{"compound": "CaLaNi2In4", "space_group": "Amm2", "method": "r²SCAN", "bulk modulus [GPa]": 68}
{"compound": "Ti2InN", "space_group": "R-3m", "method": "r²SCAN", "bulk modulus [GPa]": 143}
{"compound": "Pb2GeS4", "space_group": "P2_1/c", "method": "r2SCAN+rVV10", "bulk modulus [GPa]": 28}
{"compound": "B2 TlTb", "method": "r²SCAN", "bulk modulus [GPa]": 61}